Relaxed structures from a DFT study of Ru on Mo's site at the ⟨100⟩ edge dislocation in Mo (Im-3m)

They can include metastable forms and reference structures, such as a clean host or a free molecule. Learned potentials proposed many of the starting structures, and made any amorphous part.

The defect in the dipole's cell (Mo587Ru), relaxed in PBEsol with the first 382 atoms held:
588
Lattice="33.1361 0 0 0.0801 30.9729 2.2131 0 0 8.8525" pbc="T T T"
Mo 2.434 0.115 2.214
Mo 15.677 0.063 2.215
Mo 5.752 0.269 2.214
Mo 12.323 0.321 2.215
Mo 9.05 0.395 2.215
Mo 17.471 2.063 2.214
Mo 0.67 2.172 2.214
Mo 3.99 2.324 2.214
Mo 14.122 2.3 2.215
Mo 7.349 2.524 2.214
Mo 10.694 2.629 2.215
Mo 22.416 4.029 2.215
Mo 25.617 4.036 2.215
Mo 19.206 4.133 2.215
Mo 28.83 4.128 2.214
Mo 15.973 4.303 2.215
Mo 32.056 4.253 2.214
Mo 2.166 4.386 2.214
Mo 5.458 4.538 2.214
Mo 12.685 4.525 2.216
Mo 8.857 4.796 2.215
Mo 24.039 6.228 2.215
Mo 20.884 6.273 2.215
Mo 27.196 6.273 2.215
Mo 17.724 6.394 2.215
Mo 30.359 6.372 2.214
Mo 0.39 6.494 2.215
Mo 3.573 6.622 2.215
Mo 11.289 6.626 2.218
Mo 14.548 6.554 2.215
Mo 6.757 6.777 2.215
Mo 19.416 8.543 2.215
Mo 22.511 8.459 2.215
Mo 25.614 8.457 2.215
Mo 28.721 8.528 2.214
Mo 31.82 8.642 2.214
Mo 16.344 8.687 2.215
Mo 1.76 8.773 2.214
Mo 13.34 8.846 2.216
Mo 4.787 8.926 2.214
Mo 7.712 9.121 2.216
Mo 10.466 9.086 2.216
Mo 21.018 10.728 2.215
Mo 24.078 10.677 2.214
Mo 27.144 10.715 2.214
Mo 30.202 10.817 2.214
Mo 17.98 10.856 2.215
Mo 0.104 10.951 2.214
Mo 14.979 11.032 2.215
Mo 3.113 11.105 2.214
Mo 12.019 11.245 2.215
Mo 6.087 11.284 2.215
Mo 9.059 11.44 2.216
Mo 22.566 12.93 2.214
Mo 25.606 12.921 2.214
Mo 19.54 13.039 2.215
Mo 28.644 13.005 2.214
Mo 31.664 13.139 2.214
Mo 16.539 13.212 2.215
Mo 1.531 13.295 2.214
Mo 13.554 13.409 2.215
Mo 4.524 13.46 2.214
Mo 7.526 13.598 2.215
Mo 10.556 13.59 2.215
Mo 18.055 15.391 2.215
Mo 33.128 15.487 2.214
Mo 2.993 15.645 2.214
Mo 15.066 15.583 2.214
Mo 6.005 15.781 2.215
Mo 9.036 15.83 2.215
Mo 12.066 15.757 2.214
Mo 1.456 17.835 2.215
Mo 13.58 17.935 2.214
Mo 4.477 17.969 2.215
Mo 10.555 18.044 2.214
Mo 7.514 18.054 2.215
Mo 2.918 20.157 2.215
Mo 12.102 20.246 2.214
Mo 5.977 20.26 2.215
Mo 9.043 20.297 2.214
Mo 4.4 22.446 2.214
Mo 13.705 22.431 2.213
Mo 7.506 22.517 2.214
Mo 10.61 22.515 2.213
Mo 2.761 24.602 2.214
Mo 5.925 24.702 2.214
Mo 9.081 24.747 2.214
Mo 12.236 24.702 2.214
Mo 4.29 26.847 2.214
Mo 13.915 26.841 2.214
Mo 7.504 26.938 2.214
Mo 10.705 26.945 2.214
Mo 2.599 28.945 2.214
Mo 5.874 29.08 2.214
Mo 12.366 29.101 2.214
Mo 9.124 29.161 2.214
Mo 0.778 0.038 4.427
Mo 4.091 0.192 4.427
Mo 13.983 0.196 4.428
Mo 7.407 0.346 4.428
Mo 10.68 0.395 4.428
Mo 32.161 2.1 4.427
Mo 2.322 2.247 4.427
Mo 15.801 2.174 4.428
Mo 5.661 2.414 4.427
Mo 12.339 2.514 4.428
Mo 9 2.595 4.428
Mo 20.811 4.069 4.428
Mo 27.222 4.077 4.428
Mo 17.583 4.215 4.428
Mo 30.44 4.188 4.428
Mo 0.538 4.319 4.428
Mo 14.342 4.405 4.428
Mo 3.791 4.456 4.427
Mo 7.144 4.661 4.428
Mo 10.455 4.899 4.429
Mo 22.459 6.238 4.428
Mo 25.615 6.241 4.428
Mo 19.301 6.326 4.428
Mo 28.774 6.317 4.427
Mo 31.938 6.432 4.428
Mo 16.128 6.475 4.428
Mo 1.97 6.557 4.427
Mo 12.932 6.615 4.43
Mo 5.148 6.69 4.428
Mo 8.415 6.878 4.427
Mo 24.06 8.447 4.428
Mo 20.96 8.493 4.428
Mo 27.167 8.486 4.428
Mo 17.872 8.609 4.428
Mo 30.271 8.582 4.427
Mo 0.225 8.705 4.427
Mo 3.281 8.844 4.428
Mo 14.824 8.769 4.429
Mo 11.86 8.926 4.429
Mo 6.259 9.002 4.428
Mo 9.098 9.301 4.43
Mo 22.546 10.692 4.428
Mo 25.611 10.685 4.427
Mo 19.496 10.786 4.428
Mo 28.675 10.76 4.427
Mo 16.474 10.94 4.428
Mo 31.725 10.88 4.427
Mo 1.613 11.026 4.427
Mo 13.495 11.123 4.428
Mo 4.602 11.191 4.428
Mo 7.555 11.398 4.428
Mo 10.557 11.389 4.429
Mo 24.086 12.912 4.427
Mo 21.05 12.973 4.428
Mo 27.127 12.953 4.427
Mo 18.036 13.118 4.428
Mo 30.156 13.068 4.427
Mo 0.031 13.216 4.427
Mo 15.046 13.31 4.428
Mo 3.028 13.378 4.427
Mo 6.022 13.54 4.428
Mo 12.062 13.508 4.428
Mo 9.043 13.622 4.428
Mo 31.628 15.407 4.428
Mo 16.56 15.487 4.427
Mo 1.492 15.567 4.427
Mo 4.498 15.715 4.428
Mo 13.567 15.676 4.427
Mo 7.518 15.821 4.428
Mo 10.553 15.811 4.428
Mo 2.965 17.906 4.428
Mo 15.084 17.856 4.427
Mo 5.994 18.022 4.428
Mo 12.071 18.002 4.427
Mo 9.035 18.062 4.428
Mo 4.446 20.214 4.428
Mo 13.624 20.189 4.427
Mo 7.51 20.289 4.427
Mo 10.575 20.283 4.427
Mo 2.85 22.392 4.428
Mo 5.954 22.488 4.427
Mo 9.06 22.527 4.427
Mo 12.161 22.481 4.427
Mo 13.82 24.648 4.426
Mo 4.346 24.657 4.427
Mo 7.506 24.734 4.427
Mo 10.661 24.736 4.427
Mo 2.68 26.786 4.427
Mo 5.898 26.898 4.427
Mo 12.31 26.905 4.427
Mo 9.107 26.956 4.427
Mo 4.24 29.016 4.427
Mo 14.005 29.014 4.428
Mo 7.503 29.132 4.427
Mo 10.745 29.151 4.428
Mo 2.434 0.115 6.641
Mo 15.677 0.063 6.641
Mo 5.753 0.269 6.64
Mo 12.323 0.321 6.641
Mo 9.05 0.395 6.641
Mo 17.471 2.063 6.641
Mo 0.67 2.172 6.641
Mo 3.99 2.324 6.64
Mo 14.122 2.3 6.641
Mo 7.349 2.524 6.641
Mo 10.694 2.629 6.641
Mo 22.416 4.029 6.641
Mo 25.617 4.036 6.641
Mo 19.206 4.133 6.641
Mo 28.83 4.128 6.641
Mo 15.973 4.303 6.641
Mo 32.056 4.253 6.641
Mo 2.166 4.386 6.641
Mo 5.458 4.538 6.64
Mo 12.685 4.525 6.642
Mo 8.857 4.797 6.641
Mo 24.039 6.228 6.641
Mo 20.884 6.273 6.641
Mo 27.196 6.273 6.641
Mo 17.724 6.394 6.641
Mo 30.359 6.372 6.64
Mo 0.39 6.494 6.641
Mo 3.573 6.622 6.641
Mo 11.289 6.626 6.643
Mo 14.548 6.554 6.642
Mo 6.757 6.777 6.641
Mo 19.416 8.543 6.641
Mo 22.511 8.459 6.641
Mo 25.614 8.457 6.641
Mo 28.721 8.528 6.641
Mo 31.82 8.642 6.64
Mo 16.344 8.687 6.642
Mo 1.76 8.773 6.64
Mo 13.34 8.846 6.643
Mo 4.787 8.926 6.641
Mo 7.712 9.121 6.642
Mo 10.466 9.086 6.643
Mo 21.018 10.728 6.641
Mo 24.078 10.677 6.641
Mo 27.144 10.715 6.64
Mo 30.202 10.817 6.64
Mo 17.98 10.856 6.641
Mo 0.104 10.951 6.64
Mo 14.979 11.032 6.641
Mo 3.113 11.105 6.64
Mo 12.019 11.245 6.641
Mo 6.087 11.284 6.641
Mo 9.059 11.44 6.642
Mo 22.566 12.93 6.641
Mo 25.606 12.921 6.64
Mo 19.54 13.039 6.641
Mo 28.644 13.005 6.64
Mo 31.664 13.139 6.64
Mo 16.539 13.212 6.641
Mo 1.531 13.295 6.64
Mo 13.554 13.409 6.641
Mo 4.524 13.46 6.64
Mo 7.526 13.598 6.641
Mo 10.556 13.59 6.641
Mo 18.055 15.391 6.641
Mo 33.128 15.487 6.64
Mo 2.993 15.645 6.641
Mo 15.066 15.583 6.64
Mo 6.005 15.781 6.641
Mo 9.036 15.83 6.641
Mo 12.066 15.757 6.641
Mo 1.456 17.835 6.641
Mo 13.58 17.935 6.64
Mo 4.477 17.969 6.641
Mo 10.555 18.044 6.64
Mo 7.514 18.054 6.641
Mo 2.918 20.157 6.641
Mo 12.102 20.246 6.64
Mo 5.977 20.26 6.641
Mo 9.043 20.297 6.64
Mo 4.4 22.446 6.641
Mo 13.705 22.431 6.64
Mo 7.506 22.517 6.64
Mo 10.61 22.515 6.64
Mo 2.761 24.602 6.641
Mo 5.925 24.702 6.64
Mo 9.081 24.747 6.64
Mo 12.236 24.702 6.64
Mo 4.29 26.847 6.64
Mo 13.915 26.841 6.64
Mo 7.504 26.938 6.64
Mo 10.705 26.945 6.64
Mo 2.599 28.945 6.64
Mo 5.874 29.08 6.64
Mo 12.366 29.101 6.641
Mo 9.124 29.161 6.64
Mo 0.778 0.038 8.854
Mo 4.091 0.192 8.854
Mo 13.983 0.196 8.854
Mo 7.407 0.346 8.854
Mo 10.68 0.395 8.855
Mo 32.161 2.1 8.854
Mo 2.322 2.247 8.854
Mo 15.801 2.174 8.855
Mo 5.661 2.414 8.854
Mo 12.339 2.514 8.855
Mo 9 2.595 8.855
Mo 20.811 4.069 8.854
Mo 27.222 4.077 8.854
Mo 17.583 4.215 8.854
Mo 30.44 4.188 8.854
Mo 0.538 4.319 8.854
Mo 14.341 4.405 8.855
Mo 3.791 4.456 8.854
Mo 7.144 4.661 8.855
Mo 10.456 4.897 8.856
Mo 22.459 6.238 8.855
Mo 25.615 6.241 8.855
Mo 19.301 6.326 8.855
Mo 28.774 6.317 8.854
Mo 31.938 6.432 8.855
Mo 16.128 6.475 8.855
Mo 1.97 6.557 8.854
Mo 12.932 6.615 8.857
Mo 5.148 6.69 8.855
Mo 8.415 6.878 8.854
Mo 24.06 8.447 8.855
Mo 20.96 8.493 8.855
Mo 27.167 8.486 8.854
Mo 17.872 8.609 8.855
Mo 30.271 8.582 8.854
Mo 0.225 8.705 8.854
Mo 3.281 8.844 8.854
Mo 14.824 8.769 8.856
Mo 11.86 8.926 8.856
Mo 6.259 9.002 8.855
Mo 9.098 9.301 8.856
Mo 22.546 10.692 8.854
Mo 25.611 10.685 8.854
Mo 19.496 10.786 8.855
Mo 28.675 10.76 8.854
Mo 16.474 10.94 8.855
Mo 31.725 10.88 8.854
Mo 1.613 11.026 8.854
Mo 13.495 11.123 8.855
Mo 4.602 11.192 8.854
Mo 7.555 11.398 8.854
Mo 10.557 11.389 8.855
Mo 24.086 12.912 8.854
Mo 21.05 12.973 8.854
Mo 27.127 12.953 8.854
Mo 18.036 13.118 8.855
Mo 30.156 13.068 8.854
Mo 0.031 13.216 8.854
Mo 15.046 13.31 8.855
Mo 3.028 13.378 8.854
Mo 6.022 13.54 8.855
Mo 12.062 13.508 8.855
Mo 9.043 13.622 8.855
Mo 31.628 15.407 8.854
Mo 16.56 15.487 8.854
Mo 1.492 15.567 8.854
Mo 4.498 15.715 8.855
Mo 13.567 15.676 8.854
Mo 7.518 15.821 8.855
Mo 10.553 15.811 8.854
Mo 2.965 17.906 8.854
Mo 15.084 17.856 8.854
Mo 5.994 18.022 8.855
Mo 12.071 18.002 8.854
Mo 9.035 18.062 8.854
Mo 4.446 20.214 8.854
Mo 13.624 20.189 8.854
Mo 7.51 20.289 8.854
Mo 10.575 20.283 8.854
Mo 2.85 22.392 8.854
Mo 5.954 22.488 8.854
Mo 9.06 22.527 8.854
Mo 12.161 22.481 8.854
Mo 13.82 24.648 8.853
Mo 4.346 24.657 8.854
Mo 7.506 24.734 8.854
Mo 10.661 24.736 8.853
Mo 2.68 26.786 8.854
Mo 5.898 26.898 8.854
Mo 12.31 26.905 8.854
Mo 9.107 26.956 8.854
Mo 4.24 29.016 8.854
Mo 14.005 29.014 8.854
Mo 7.503 29.132 8.854
Mo 10.745 29.151 8.854
Mo 23.996 1.81 2.214
Mo 20.756 1.871 2.214
Mo 27.246 1.894 2.215
Mo 30.521 2.03 2.214
Mo 24.085 15.148 2.213
Mo 21.057 15.219 2.213
Mo 27.113 15.199 2.213
Mo 30.126 15.331 2.215
Mo 22.567 17.39 2.212
Mo 25.592 17.387 2.213
Mo 28.594 17.517 2.213
Mo 19.566 17.56 2.213
Mo 31.588 17.679 2.215
Mo 16.58 17.761 2.214
Mo 24.06 19.555 2.201
Mo 21.094 19.715 2.214
Mo 27.03 19.699 2.214
Mo 18.137 19.939 2.213
Mo 30.005 19.87 2.214
Mo 33.015 20.022 2.215
Mo 15.139 20.118 2.214
Mo 22.639 21.85 2.211
Mo 25.407 21.856 2.222
Mo 19.774 22.121 2.213
Mo 28.332 22.051 2.215
Mo 31.36 22.2 2.214
Mo 1.301 22.332 2.214
Mo 16.774 22.286 2.214
Mo 26.362 24.2 2.203
Mo 21.851 24.331 2.204
Mo 18.575 24.417 2.214
Mo 29.551 24.351 2.213
Mo 32.732 24.479 2.214
Mo 15.399 24.58 2.214
Mo 24.277 26.146 2.188
Mo 20.446 26.43 2.211
Mo 27.672 26.432 2.213
Mo 30.961 26.588 2.215
Mo 1.066 26.721 2.214
Mo 17.152 26.668 2.214
Mo 22.433 28.328 2.209
Mo 25.773 28.449 2.217
Mo 19.006 28.667 2.215
Mo 29.136 28.651 2.215
Mo 32.452 28.802 2.214
Mo 15.654 28.909 2.214
Mo 24.07 30.569 2.216
Mo 20.798 30.65 2.217
Mo 27.369 30.705 2.215
Mo 17.446 30.909 2.214
Mo 30.689 30.86 2.215
Mo 22.376 1.819 4.427
Mo 25.616 1.839 4.428
Mo 19.117 1.959 4.427
Mo 28.88 1.959 4.427
Mo 24.013 4.017 4.428
Mo 22.569 15.166 4.427
Mo 25.602 15.157 4.427
Mo 19.554 15.296 4.428
Mo 28.621 15.26 4.427
Mo 24.078 17.363 4.427
Mo 27.096 17.441 4.427
Mo 21.059 17.463 4.427
Mo 30.09 17.598 4.428
Mo 18.074 17.662 4.427
Mo 33.088 17.759 4.428
Mo 22.565 19.583 4.426
Mo 25.559 19.592 4.427
Mo 19.623 19.844 4.427
Mo 28.515 19.785 4.427
Mo 31.506 19.949 4.428
Mo 16.644 20.032 4.427
Mo 1.396 20.093 4.428
Mo 24.008 21.699 4.425
Mo 21.247 22.034 4.425
Mo 26.86 21.982 4.427
Mo 29.84 22.13 4.427
Mo 18.29 22.203 4.426
Mo 32.896 22.268 4.428
Mo 15.247 22.365 4.427
Mo 24.747 24.104 4.427
Mo 27.984 24.282 4.427
Mo 20.198 24.352 4.425
Mo 31.153 24.416 4.428
Mo 1.183 24.542 4.427
Mo 16.994 24.498 4.427
Mo 22.681 26.061 4.428
Mo 25.993 26.319 4.427
Mo 29.332 26.517 4.427
Mo 18.783 26.563 4.427
Mo 32.585 26.655 4.427
Mo 15.54 26.759 4.427
Mo 20.784 28.448 4.427
Mo 24.124 28.351 4.427
Mo 27.464 28.56 4.428
Mo 30.803 28.729 4.428
Mo 17.324 28.797 4.427
Mo 0.961 28.875 4.427
Mo 22.442 30.568 4.427
Mo 25.713 30.625 4.427
Mo 19.139 30.775 4.427
Mo 29.029 30.782 4.428
Mo 32.344 30.937 4.427
Mo 23.996 1.81 6.641
Mo 20.755 1.871 6.64
Mo 27.246 1.895 6.641
Mo 30.521 2.029 6.641
Mo 24.085 15.148 6.641
Mo 21.057 15.219 6.641
Mo 27.113 15.198 6.641
Mo 30.125 15.332 6.64
Mo 22.567 17.39 6.642
Mo 25.592 17.387 6.642
Mo 28.594 17.517 6.643
Mo 19.566 17.56 6.641
Mo 31.588 17.679 6.641
Mo 16.58 17.761 6.64
Mo 21.094 19.715 6.639
Mo 27.03 19.699 6.64
Mo 18.137 19.939 6.64
Mo 30.005 19.869 6.642
Mo 33.015 20.022 6.641
Mo 15.139 20.118 6.64
Mo 22.638 21.849 6.64
Mo 25.407 21.856 6.63
Mo 19.774 22.122 6.637
Mo 28.332 22.051 6.64
Mo 31.36 22.2 6.641
Mo 1.301 22.332 6.641
Mo 16.774 22.286 6.639
Mo 21.853 24.332 6.647
Mo 18.575 24.416 6.639
Mo 29.551 24.351 6.641
Mo 32.731 24.479 6.64
Mo 15.399 24.58 6.639
Mo 20.446 26.43 6.642
Mo 27.672 26.432 6.642
Mo 30.961 26.588 6.64
Mo 1.066 26.721 6.64
Mo 17.152 26.668 6.641
Mo 22.433 28.328 6.646
Mo 25.773 28.449 6.638
Mo 19.006 28.667 6.64
Mo 29.136 28.651 6.64
Mo 32.452 28.802 6.641
Mo 15.654 28.909 6.641
Mo 24.071 30.569 6.639
Mo 20.798 30.65 6.637
Mo 27.369 30.705 6.641
Mo 17.446 30.909 6.64
Mo 30.688 30.86 6.64
Mo 24.06 19.555 6.652
Mo 26.363 24.2 6.651
Mo 24.28 26.145 6.665
Mo 22.376 1.819 8.854
Mo 25.616 1.839 8.854
Mo 19.117 1.959 8.854
Mo 28.88 1.959 8.854
Mo 24.013 4.017 8.854
Mo 22.569 15.168 8.854
Mo 25.602 15.159 8.853
Mo 19.554 15.296 8.854
Mo 28.621 15.26 8.853
Mo 24.077 17.364 8.853
Mo 27.093 17.443 8.853
Mo 21.061 17.47 8.853
Mo 30.09 17.597 8.854
Mo 18.074 17.661 8.853
Mo 33.089 17.759 8.854
Mo 22.572 19.608 8.853
Mo 25.549 19.611 8.853
Mo 19.619 19.839 8.853
Mo 28.513 19.783 8.853
Mo 31.505 19.947 8.854
Mo 16.644 20.033 8.853
Mo 1.395 20.093 8.854
Mo 24.025 21.842 8.852
Mo 21.244 22.011 8.852
Mo 26.861 21.976 8.853
Mo 29.834 22.128 8.853
Mo 18.29 22.203 8.852
Mo 32.895 22.267 8.854
Mo 15.247 22.365 8.853
Ru 24.692 24.192 8.853
Mo 20.188 24.339 8.852
Mo 27.986 24.285 8.853
Mo 31.151 24.415 8.854
Mo 1.184 24.541 8.853
Mo 16.993 24.498 8.853
Mo 22.617 26.083 8.852
Mo 26.036 26.357 8.853
Mo 29.339 26.519 8.854
Mo 18.788 26.562 8.853
Mo 32.585 26.654 8.853
Mo 15.54 26.759 8.854
Mo 24.119 28.361 8.853
Mo 20.771 28.464 8.853
Mo 27.471 28.566 8.854
Mo 30.802 28.73 8.854
Mo 17.323 28.799 8.853
Mo 0.962 28.874 8.853
Mo 22.441 30.572 8.854
Mo 25.713 30.626 8.854
Mo 19.138 30.776 8.854
Mo 29.032 30.783 8.854
Mo 32.344 30.936 8.854
